Calculated properties

crystal	symmetry	system	theory	remark	result
triclinic TlSeS2	No. 1	(010) surface	r2SCAN+rVV10	-	surface energy 0.17 J/m2
c-Zr3N4	No. 220	nitrogen self-interstitial	r2SCAN, against HSE06's band edges	-	position of the defect's donor level below E_CBM 1.00 eV; energy of the defect's acceptor level (E_VBM = 0) 0.64 eV; depth ΔE of the deepest defect level from the closer of E_c and E_v 0.64 eV
EuGe2-type SrGe2	-	-	r2SCAN+rVV10	-	net spin moment 0.00 μB/atom
trigonal Mg4Mo2O9	No. 165	-	r2SCAN+rVV10	-	volumetric mass density 4.62 g/cm³; ΔE vs. competing phases 78 meV per atom; cohesive energy E_c 5.58 eV per atom
orthorhombic Zr4SiN2H	No. 63	-	r2SCAN meta-GGA	-	volumetric mass density 6.42 g/cm³; cohesive energy E_c 6.23 eV per atom; N(E_F) 0.36 per eV per atom
cubic Sc6Ga2O	No. 225	(100) surface	r2SCAN meta-GGA	on the Sc4O side of (100), next to Sc	r2SCAN activation energy for dissociation of adsorbed H2 0.05 eV; r2SCAN final-state (FS) energy of H2 split into neighbouring adsorbates -2.04 eV; r2SCAN saddle-point energy for H2 dissociation -0.14 eV
monoclinic CaSn7Nb8O28	No. 5	-	r2SCANh	-	calculated bandgap energy 2.76 eV
Ti2TaSi2	P4/mbm	-	r2SCAN meta-GGA	-	mean atomic volume 15.2 A^3/atom
tetragonal GdAsO4	No. 88	-	r2SCAN meta-GGA	-	maximum atomic magnetic moment μ_max 6.89 μB; saturation magnetisation μ_0M_s 0.00 T; ferromagnetic stabilization energy relative to the lowest competing magnetic order -1 meV per magnetic atom
cubic GaZr7N8	No. 225	-	r2SCAN meta-GGA	-	modulus of rigidity (G) 129 GPa; Young's modulus (Y) 331 GPa
ilmenite NaBiO3	-	-	a fit to the RPA's screening (on r2SCAN's bands)	-	reciprocal screening length 1.29 Å⁻¹
SmGeO	R-3m	(01-12) surface	r2SCAN meta-GGA	-	surface energy 1.01 J/m2